Calculated properties

formula, symmetry, system, method, remark, result, lab value
tetragonal GaVZn2, "P4/mmm, no. 123", -, hybrid DFT (HSE06), -, calculated VBM–CBM gap 0.00 eV, -
hexagonal Br2H12Sr7, "P-6, no. 174", "neutral vacancy on the H sublattice (14-fold site), 63-atom cell, from the pure elements", DFT (PBEsol), -, E_f 1.22 eV, -
monoclinic Ag2Al3La2, "C2/m, no. 12", "Si replacing Al (5-fold site), 1 in 12", DFT-LDA, doubtful: it includes the strain energy of another functional's geometry, energy of substitution -0.17 eV, -
tetragonal Se4SnZn2, "P-42m, no. 111", "neutral interstitial Sn, 28-atom cell, from the pure elements", DFT-LDA, doubtful: it includes the strain energy of another functional's geometry, E_f 1.19 eV, -
hexagonal calcium iridate (CaIrO3), "P6322, no. 182", -, MN15-L, -, mean density of states in a window of roughly ±0.4 eV centred on EF 0.433 states/eV per atom, -
WNiAl, Cmmm, "(100) surface, 8.1 Å film", r²SCAN+rVV10, -, mean density of states in a window of roughly ±0.2 eV centred on EF 0.855 states/eV per atom, -
Sc2BiTe, C2/m, -, DFT (r2SCAN), -, Debye temperature from elastic constants 259.3 K, -
TaV2N, C2/m, "(001) surface, 11.3 Å film", DFT (r2SCAN), doubtful, E_vac − EF 3.69 eV, -
orthorhombic BeI4Zn, "I222, no. 23", -, HSE06+D3, -, lattice parameter along the a axis 6.294 angstrom; unit-cell edge length b 6.435 angstrom; lattice parameter c 11.63 angstrom, -
rhombohedral BiCs3KO12Ta3, "R-3m, no. 166", -, MACE-MPA-0 (machine-learned potential), -, formation energy from the elements -2.24 eV/atom, -
monoclinic CaO2V, "C2/m, no. 12", "Nb replacing vanadium, 1 in 8", DFT-LDA, "doubtful: the moment doesn't fit the electron count, so bands are partly filled on this k-mesh", M_tot per cell 1.45 μ_B; largest atomic spin magnetic moment 2.133 μ_B, -
orthorhombic SiY3, "Pnma, no. 62", "neutral vacancy on the Si sublattice, 32-atom cell", DFT (PBEsol), -, mean density of states in a window of roughly ±0.4 eV centred on EF 1.282 states/eV per atom, -
α-cristobalite germania, "P41212, no. 92", "Ir replacing Ge, 1 in 8", HSE12, -, calculated largest spacing between adjacent energy levels near the Fermi level 3.238 eV; calculated ε(lowest unoccupied) − ε(highest occupied) 3.238 eV; M_tot per cell 3 μ_B; largest atomic spin magnetic moment 1.956 μ_B, "undoped GeO2 (rutile, P42/mnm): band gap = 4.6 eV"
tetragonal Al3Rh2Ti, "P4/mmm, no. 123", -, PET-OMAD-S (machine-learned potential), without LO-TO splitting, highest phonon wavenumber at q = 0 (without LO–TO splitting) 376 cm⁻¹, -
Sr2MoWO8, I-4m2, -, rSCAN, doubtful: it includes the strain energy of another functional's geometry, formation energy from the elements -2.81 eV/atom, -
hexagonal As4CaCo6, "P-6m2, no. 187", "Pd replacing Co (11-fold site), 1 in 18", DFT (PBEsol), "doubtful: the cells may be in different spin or electronic states, so their differences needn't come from the stated change", energy of substitution 0.11 eV, -
monoclinic InLaSeTe2Zn, "Pm, no. 6", -, DFT (r2SCAN), -, volume 34.5 Å3/atom, -
NiSSe, -, 2D sheet, DFT (PBEsol), -, E_vac − EF 4.96 eV, -
cubic perovskite BaNbO3, "Pm-3m, no. 221", "Ca replacing Ba, 1 in 8", DFT (PBEsol), doubtful, mean density of states in a window of roughly ±0.4 eV centred on EF 0.280 states/eV per atom, -
hexagonal ordered GaTe0.5Se0.5, "P63mc, no. 186", "2D sheet, 3 layers", DFT-LDA, doubtful, CBM depth below vacuum 5.17 eV, -
tetragonal AgAsO4Zn, "I-4, no. 82", "(100) face, 7.5 Å film", hybrid DFT (HSE06), -, CBM depth below vacuum 4.72 eV, -
tetragonal sodium tetraselenide (NaSe2), "I-42d, no. 122", "Mg replacing Na (site 1 of 2), 1 in 16", hybrid DFT (HSE06), "doubtful: the k-mesh, or the interpolation on it, may be too coarse", calculated largest spacing between adjacent energy levels near the Fermi level 1.285 eV, -
CuZn2P2O8, P-1, "neutral O vacancy (site 3 of 4), 26-atom cell", DD-RSH-CAM, -, calculated ε(lowest unoccupied) − ε(highest occupied) 5.574 eV; M_tot per cell 2 μ_B; largest atomic spin magnetic moment 0.893 μ_B, -
Fe3Ge, Pm-3m, "Re substituting for Fe, 16.7% Re", HISS, -, mean density of states in a window of roughly ±0.4 eV centred on EF 0.228 states/eV per atom; spin polarisation of the electronic states near the Fermi level -9.40 %; M_tot per cell 14.84 μ_B; largest atomic spin magnetic moment 3.166 μ_B, -
tetragonal Cd2GeP4Sn, "I-4, no. 82", "(100) face, 5.8 Å film", DFT (r2SCAN), -, ionization energy 4.94 eV, -
trigonal S6Sn2Ti, "P-31m, no. 162", -, r²SCAN+rVV10, "doubtful: the average over energy may be far from the value at the Fermi level itself, and can even change the other way", mean density of states in a window of roughly ±0.4 eV centred on EF 0.114 states/eV per atom, -
trigonal Cl6IrMgRb, "P312, no. 149", "neutral interstitial Rb, 27-atom cell, from the pure elements", SevenNet-0 (machine-learned potential), -, E_f -2.16 eV, -
tetragonal CdCu2GeTe4, "I-42m, no. 121", "Lu replacing Cd, 1 in 4", PET-OMat-S (machine-learned potential), -, energy of substitution -1.07 eV, -
arsenopyrite-type RhP2, P21/c, -, hybrid DFT (HSE06), -, calculated VBM–CBM gap 0.82 eV, "optical gap = 1.0 eV (300 K, direct, approximate)"
Y2CuAs2, P63/mmc, -, DFT-LDA, doubtful: it includes the strain energy of another functional's geometry, formation energy from the elements -1.26 eV/atom, -
tetragonal HfIn3Sc2, "P4/mmm, no. 123", "(110) face, 6.7 Å film", DFT (r2SCAN), -, average nearest-neighbour interatomic distance 3.103 angstrom; distance between the top and bottom atomic planes of the slab 4.665 angstrom; shortest nearest-neighbor distance 3.062 angstrom, -
rhombohedral CaSb2Ti, "R-3m, no. 166", "Nb replacing Ti, 1 in 7", hybrid DFT (HSE06), -, energy of substitution 1.25 eV, -